Calculated properties

RPBE run on 3-atom Rh cluster on the Ag(111) surface, lowest-energy structure found, unreacted with the surface (remark: the same calculation in r2SCAN+rVV10 missed its lab check; a cluster changed between flat and heaped in this method) finished: −E_form per atom of the adsorbed cluster, relative to isolated adatoms (positive = stable) = 0.94 eV, detachment energy of one atom to an isolated adatom = 1.53 eV, energy per atom relative to the bulk metal = 1.79 eV, average binding energy per atom of the supported cluster, free-atom reference (positive = bound) = 3.19 eV
r²SCAN-D4//ωB97X-D3(BJ) run on the gas-phase dissociation SeOF2 → SeF2 + O (remark: not checked against measurements) finished: bond dissociation energy at 0 K = 4.76 eV